Formula	Symmetry	System	Functional	Remark	Result
the aqueous cleavage of the Si-Sb bond of SiF3-SbH2 (a cluster model of antimony-doped silicon) by HF	-	3 further explicit waters, etchant at 1 mol/L, associative path	DLPNO-CCSD(T)/CBS//B3LYP-D4 plus ωB97M-V/SMD solvation	this method missed its lab check	ΔG of the reactant complex vs. separated reactants (25 °C) 36.5 kJ/mol; activation free energy ΔG‡ from the isolated reactants to TS1 at 25 °C (H transfer with formation of the Si-F bond) 44.0 kJ/mol; relative free energy ΔG of the adduct IM1 at 25 °C (separated reactants taken as zero) 17.1 kJ/mol; G(TS2) − ΣG(isolated reactants) for the Si–O bond-forming step at 25 °C 59.9 kJ/mol; ΔG(separated reactants → adduct Int2) at 25 °C 52.5 kJ/mol; relative Gibbs energy of transition state 3 (Si-Sb cleavage and 2 H transfers, separated reactants = 0, 25 °C) 76.5 kJ/mol
reaction Rh(CH2CHCH)* → Rh* + CH2CHCH* on Al/Rh-terminated RhAl(110) precovered with 11.9 Al per nm²	-	1.01 nm² cell	harmonic transition-state theory on rev-vdW-DF2	this method missed its lab check on clean surfaces' barriers; the saddle has no imaginary mode on a rigid slab; the surface itself rearranges	log10 k_fwd (s⁻¹) at 200 °C 7.9; log10 k_fwd (s⁻¹) at 300 °C 8.8; log10 k_fwd (s⁻¹) at 400 °C 9.5; log10 of the site-normalized backward rate constant in s⁻¹ at unit coverages, 300 °C 4.4
ZnO	-	V_Zn–Ag_Zn pair, in its lowest form at each charge	r²SCAN	not checked against measurements	lowest eigenvalue of the elastic dipole tensor in charge state -1, with the Fermi level at the VBM (positive for lattice expansion) -5.4 eV; intermediate principal value of the force dipole tensor (elastic dipole, positive for dilation of the crystal) in the -1 charge state, EF at the valence band top 2.4 eV; elastic dipole tensor, max. principal value (q = -1, EF at VBM, > 0 for expansion) 4.3 eV
the aqueous oxidation of the Si-Ge bond of Si(OH)-Ge at a corner of a ten-atom cage cut from silicon and capped with H, as on a (111) face, with Si elsewhere (a cluster model of SiGe) by HO2⁻	-	3 further explicit waters, etchant at 1 mol/L, multistep oxidation	ωB97M-V/SMD//B3LYP-D4	this method missed its lab check; ωB97M-V's barriers for Ge and SiGe are far above those from measured etch rates	Gibbs free energy of activation ΔG‡ at 25 °C for the greatest climb from the reactants or any previously reached minimum 40.3 kJ/mol; lg(k/s⁻¹) per bond from Eyring theory at 25 °C and c(etchant) = 1 mol/L 5.7; dilute-limit log k at 25 °C (k = second-order Eyring rate constant per bond in M⁻¹ s⁻¹) 9.0
monoclinic ZrO2	P21/c	Ga on Zr's site next to La on Zr's site, charge -1, spin 1/2, about C1 symmetry, nucleus: O with 3 Zr at 2.06 to 2.14 Å, 2.71 Å from the atom with the most spin	r2SCAN on HSE06 geometries	this charge is never the stable one; in a test radical the isotropic part was over 25% off the all-electron value	isotropic hyperfine parameter a for ¹⁷O -6.07 MHz; anisotropic ¹⁷O hyperfine coupling constant b (A∥ = a + 2b) -4.13 MHz
the aqueous oxidation of the Ga-As bond of Ga(OH)2(H2O)-AsH2 (a cluster model of GaAs) by H2O2	-	6 further explicit waters, etchant at 1 mol/L, multistep oxidation	PBE0-D3(BJ)/SMD//B3LYP-D4	this method missed its lab check; the metal has fewer neighbors than in many solids, so may react far more easily than its film; the metal may hold too few waters; ωB97M-V's barriers on metals are below measured ones	Gibbs free energy of activation ΔG‡ at 25 °C for the greatest climb from the reactants or any previously reached minimum 99.1 kJ/mol; lg(k/s⁻¹) per bond from Eyring theory at 25 °C and c(etchant) = 1 mol/L -4.6
ordered Hf0.5Zr0.5O2	Pc, No. 7	Si_Hf defect, net spin 0 μB at charge 0 and 1 μB at charge -1, in a metastable form at charge -1	HISS	it has rearranged away from the named sites	ΔQ (0/-1) 1.69 amu^½ Å; largest single-atom relaxation between charge states 0 and -1 0.14 Å
TaB2	P6/mmm	Zr migration by the vacancy mechanism, on Ta's site, paired with a vacancy of Ta	optB86b-vdW on r2SCAN geometries	the same calculation in r2SCAN missed its lab check	activation energy of diffusion at a fixed vacancy concentration 6.25 eV